Calculated properties

We ran PBEsol on ordered MgPbSe1.5Te0.5 (space group P1) (remark: doubtful: it relaxed to a cell whose proportions differ from the given one's by over 8%) and found that its orientationally averaged effective hole mass (harmonic average) is 0.253 m_0, its G_Hill is 21.23 GPa, its VRH Young's modulus is 52.83 GPa, its ν (Hill average) is 0.244 and its longitudinal sound velocity vl (polycrystalline) is 3.074 km/s. We ran rev-vdW-DF2 on SnPS3 (space group R-3) and found that its orientationally averaged effective hole mass (harmonic average) is 0.702 m_0. When LiTaNb2O8 (space group P-1) is calculated with r2SCAN (remark: doubtful), the orientationally averaged effective hole mass (harmonic average) is 2.295 m_0. We ran MGGAC on KBaSb (space group F-43m) (remark: doubtful) and found that its orientationally averaged effective hole mass (harmonic average) is 1.339 m_0. We ran r2SCAN on BeNaAgSiSe4 (space group I-4) (remark: doubtful) and found that its orientationally averaged effective hole mass (harmonic average) is 1.675 m_0. We ran HSE06 on Lu5Sc3C6 (space group P1) and found that its orientationally averaged effective hole mass (harmonic average) is 0.225 m_0, its G_Hill is 53.63 GPa, its VRH Young's modulus is 137.2 GPa, its ΔH_mix relative to Sc4C3 (I-43d) and Lu4C3 (I-43d) is 16.32 meV/atom, its ν (Hill average) is 0.279 and its longitudinal sound velocity vl (polycrystalline) is 4.522 km/s. When Pb3SSe2 (space group P2_1/m) is calculated with WC (remark: doubtful: the gap is so narrow that the bands may be inverted), the orientationally averaged effective hole mass (harmonic average) is 0.106 m_0. We ran r²SCAN+D3(BJ) on LuScS2Br2 (space group Pmm2) (remark: doubtful) and found that its orientationally averaged effective hole mass (harmonic average) is 0.616 m_0. We ran rVV10 on Ga3SeS2 (space group Cm) and found that its orientationally averaged effective hole mass (harmonic average) is 0.256 m_0, its G_Hill is 18.64 GPa, its VRH Young's modulus is 47.17 GPa and its ν (Hill average) is 0.265. When Cd2GeTe4 (space group I-42m) is calculated with HSE06 (remark: doubtful), the orientationally averaged effective hole mass (harmonic average) is 0.388 m_0. We ran LDA on a two-dimensional structure of SnZnSSe (space group R3m) (3-layer-thick film) and found that its orientationally averaged effective hole mass (harmonic average) is 1.618 m_0. We ran r²SCAN+SOC on SrSn2Te3 (space group Immm) and found that its orientationally averaged effective hole mass (harmonic average) is 0.128 m_0. We ran r²SCAN+rVV10 on PbO (space group P6_3mc) and found that its orientationally averaged effective hole mass (harmonic average) is 1.261 m_0. We ran r2SCAN on CaNb2O6 (space group C2/m) (remark: doubtful) and found that its orientationally averaged effective hole mass (harmonic average) is 1.494 m_0. We ran optB88-vdW on RbLiTe (space group P4/nmm) (remark: doubtful) and found that its orientationally averaged effective hole mass (harmonic average) is 0.708 m_0. We ran r2SCAN on Rh4Bi3PS4 (space group R3) and found that its orientationally averaged effective hole mass (harmonic average) is 0.422 m_0, its median of the optical transition energies is 2.288 eV and its ΔH_mix relative to RhBiS (P213) and RhPS (P213) is 69.97 meV/atom. We ran TASK on InAlGaAs2Sb (space group P1) and found that its orientationally averaged effective hole mass (harmonic average) is 0.174 m_0. We ran PBEsol on Zn4HfSn3O12 (space group P-1) (remark: doubtful) and found that its orientationally averaged effective hole mass (harmonic average) is 2.212 m_0. When SnPb2O4 (space group P1) is calculated with rev-vdW-DF2, the orientationally averaged effective hole mass (harmonic average) is 1.526 m_0 and the ΔH_mix relative to Sn3O4 (P21/c) and Pb3O4 (P21/c) is -49.34 meV/atom. When BaAgBiSe3 (space group P2_1/m) is calculated with PBEsol (remark: doubtful), the orientationally averaged effective hole mass (harmonic average) is 1.258 m_0. We ran HSE12s on K2NaNbO4 (space group I-4) (remark: doubtful) and found that its orientationally averaged effective hole mass (harmonic average) is 4.266 m_0. When Fr3KBr2Cl2 (space group Cmmm) is calculated with MS0 (remark: doubtful), the orientationally averaged effective hole mass (harmonic average) is 1.367 m_0. When TaVP2O10 (space group P4mm) is calculated with PBEsol+U, the orientationally averaged effective hole mass (harmonic average) is 1.787 m_0. When Ga7N3As4 (space group R3) is calculated with r2SCAN (remark: doubtful), the orientationally averaged effective hole mass (harmonic average) is 0.917 m_0. When GaSiO3 (space group P-31m) is calculated with SCAN+rVV10, the orientationally averaged effective hole mass (harmonic average) is 1.108 m_0. When Ag2CdGeTe2S2 (space group C2) is calculated with r2SCAN (remark: doubtful), the orientationally averaged effective hole mass (harmonic average) is 0.270 m_0. When SrNb2O6 (space group P-31m) is calculated with LDA (remark: doubtful), the orientationally averaged effective hole mass (harmonic average) is 3.229 m_0. When Cu2HfSe3 (space group P2_1/m) is calculated with optB88-vdW, the orientationally averaged effective hole mass (harmonic average) is 0.370 m_0. We ran r²SCAN+D3(BJ) on Bi2TeSeS (space group C2/m) and found that its orientationally averaged effective hole mass (harmonic average) is 0.260 m_0 and its ΔH_mix relative to Bi2Te2S (C2/m) and Bi2Se2S (C2/m) is 2.816 meV/atom. When Sr4CaBi2O2 (space group P4/mmm) is calculated with PBEsol, the orientationally averaged effective hole mass (harmonic average) is 0.151 m_0, the G_Hill is 28.12 GPa, the VRH Young's modulus is 70.33 GPa, the elastic constant C11 is 75.73 GPa, the elastic constant C12 is 44.07 GPa and the elastic constant C13 is 23.20 GPa. When Lu4S5O3 (space group Cm) is calculated with r2SCAN, the orientationally averaged effective hole mass (harmonic average) is 1.102 m_0, the G_Hill is 31.28 GPa, the VRH Young's modulus is 83.81 GPa, the ν (Hill average) is 0.340, the longitudinal sound velocity vl (polycrystalline) is 4.394 km/s and the aggregate shear-wave velocity VS is 2.164 km/s. When a two-dimensional structure of LiScI4 (space group C2/m) (2-layer-thick film) is calculated with MS2 (remark: doubtful), the orientationally averaged effective hole mass (harmonic average) is 0.711 m_0.